Simulation summary

At the DFT-PBEsol level, a fluorite-type cobalt disilicide(110) slab (film 11.3 angstroms in thickness) shows a surface energy σ of 2.0 J m⁻². At the DFT (LDA) level, the (001) surface plane of Na3AsS4 (sodium thioarsenate) in I-43m, cubic (film 17.5 angstroms in thickness) (remark: doubtful: it includes the strain energy of another functional's geometry) shows a surface energy σ of 0.4 J m⁻². At the DFT-PBEsol level, an Al3PAsSb(010) slab in Cm, monoclinic (film 4.1 angstroms in thickness) shows a surface energy σ of 0.6 J m⁻². At the PET-OMat-S (machine-learned potential) level, the (110) surface plane of iridium cobalt cadmium silicide IrCoCdSi in P4mm, tetragonal (film 4.0 angstroms in thickness) shows a surface energy σ of 1.5 J m⁻². According to PET-MAD-S 1.6 (machine-learned potential), the (001) surface plane of MgPb intermetallic in Pmma, orthorhombic (film 10.7 angstroms in thickness) (remark: doubtful) has a surface energy σ of 0.4 J m⁻². At the vdW-DF2 level, the (100) surface plane of AgCuIn4 intermetallic in I422, tetragonal (film 13.8 angstroms in thickness) (remark: doubtful: it includes the strain energy of another functional's geometry) shows a surface energy σ of 0.2 J m⁻². At the SevenNet-l3i5 (machine-learned potential) level, the (001) surface of FeSi-type RuSi in P213 (9.4 Å film) shows a surface energy σ of 1.8 J m⁻². According to SevenNet-l3i5 (machine-learned potential), the (100) surface plane of manganese iron germanide MnFeGe2 in P2_1, monoclinic (film 4.6 angstroms in thickness) has a surface energy σ of 0.8 J m⁻². According to DFT-PBE, the (11-20) surface plane of manganese vanadium nitride MnVN2 in R-3m, rhombohedral (film 5.8 angstroms in thickness) has a surface energy σ of 1.3 J m⁻². According to vdW-DF-C09, the (001) surface plane of hafnium zirconium nitride HfZr4N5 in I4/m, tetragonal (film 6.8 angstroms in thickness) (remark: doubtful: it includes the strain energy of another functional's geometry) has a surface energy σ of 2.0 J m⁻². At the DFT (LDA) level, the (11-20) surface plane of SnC (tin carbide) in P3m1, trigonal (film 5.4 angstroms in thickness) (remark: doubtful: it includes the strain energy of another functional's geometry) shows a surface energy σ of 1.2 J m⁻². According to r2SCAN+D3(BJ)+SOC, the (110) surface of B2 RuAl in Pm-3m (10.6 Å film) (remark: doubtful: it includes the strain energy of another functional's geometry) has a surface energy σ of 2.9 J m⁻². At the DFT-PBEsol level, the (100) surface of ThOS in P4/nmm (5.9 Å film) shows a surface energy σ of 1.2 J m⁻². At the DFT-PBE level, the (0001) surface plane of TaGe2 (tantalum digermanide) in P6_222, hexagonal (film 11.2 angstroms in thickness) (remark: doubtful: it includes the strain energy of another functional's geometry) shows a surface energy σ of 1.7 J m⁻². At the DFT-PBE level, the (11-20) surface of AlBN2 in R3m (14.2 Å film) (remark: doubtful: it includes the strain energy of another functional's geometry) shows a surface energy σ of 0.4 J m⁻². At the PET-MAD-S 1.6 (machine-learned potential) level, a B2 ScCd(110) slab (film 14.8 angstroms in thickness) shows a surface energy σ of 1.2 J m⁻². At the DFT-PBEsol level, the (001) surface plane of Ni3Sn2Bi2 intermetallic in C2/m, monoclinic (film 5.2 angstroms in thickness) shows a surface energy σ of 0.4 J m⁻². At the PET-OMAD-S (machine-learned potential) level, the (11-20) surface of GaAlAsSb in R3m (6.4 Å film) shows a surface energy σ of 0.6 J m⁻². At the DFT (LDA) level, the (11-20) surface plane of NbP (niobium phosphide) in P-6m2, hexagonal (film 6.6 angstroms in thickness) (remark: doubtful: it includes the strain energy of another functional's geometry) shows a surface energy σ of 2.7 J m⁻². At the DFT-PBE level, the (110) surface plane of BaHfZn2 intermetallic in P4/mmm, tetragonal (film 9.9 angstroms in thickness) shows a surface energy σ of 0.6 J m⁻². As measured, Fe (δ, Im-3m) has a mean surface energy of 2.08 J/m² (polycrystal). At the DFT-PBEsol level, a bcc iron(001) slab (film 8.5 angstroms in thickness) (remark: doubtful: it includes the strain energy of another functional's geometry) shows a surface energy σ of 3.1 J m⁻². According to EAM (force field), the (10-10) surface of MgAg in R-3m (6.0 Å film) has a surface energy σ of 0.7 J m⁻². At the WC level, an ε-Cu3Sn(100) slab in Pmmn, orthorhombic (film 4.3 angstroms in thickness) shows a surface energy σ of 1.4 J m⁻². At the DFT-PBE level, the (0001) surface plane of Mn3Ir intermetallic in P6_3/mmc, hexagonal (film 8.0 angstroms in thickness) (remark: doubtful: it includes the strain energy of another functional's geometry) shows a surface energy σ of 2.6 J m⁻². According to DFT-PBE, a löllingite-type ruthenium diarsenide(010) slab (film 6.2 angstroms in thickness) (remark: doubtful: it includes the strain energy of another functional's geometry) has a surface energy σ of 1.2 J m⁻². At the DFT-PBEsol level, the (100) surface plane of IrO2 (iridium dioxide) in P4_2/mnm, tetragonal (film 6.7 angstroms in thickness) shows a surface energy σ of 2.3 J m⁻². At the PET-OMat-S+D3(BJ) (machine-learned potential) level, a Be3ZnS2Te2(11-20) slab in R3m, rhombohedral (film 7.7 angstroms in thickness) shows a surface energy σ of 0.6 J m⁻². At the DFT-r2SCAN level, the (11-20) surface plane of NiAl6 intermetallic in R-3m, rhombohedral (film 5.6 angstroms in thickness) (remark: doubtful: it includes the strain energy of another functional's geometry) shows a surface energy σ of 1.2 J m⁻². According to MACE-MPA-0 (machine-learned potential), the (100) surface of LuNi2B2C in I4/mmm (6.9 Å film) has a surface energy σ of 2.0 J m⁻². According to PET-OMAD-S (machine-learned potential), the (010) surface plane of strontium hafnium zirconium nitride Sr2HfZrN4 in C2/m, monoclinic (film 6.7 angstroms in thickness) has a surface energy σ of 1.4 J m⁻². According to DFT-r2SCAN, a δ′-LiAl3(111) slab (film 14.0 angstroms in thickness) has a surface energy σ of 0.8 J m⁻². According to MACE-MPA-0+D3(BJ) (machine-learned potential), an In3Ga2P2As3(11-20) slab in R3m, rhombohedral (film 8.4 angstroms in thickness) has a surface energy σ of 0.7 J m⁻².